Tl2GaF5 (space group Cmcm) / r²SCAN / electron effective mass m_n* (density of states) 0.82 m0 / conduction band effective density of states N_c at 300 K 1.9e+19 per cm³ / energy separation between the two lowest conduction bands 0.44 eV / effective hole mass 1.5 m0 / m*_DOS,h 2.5 m0 / N_v at 300 K 1e+20 per cm³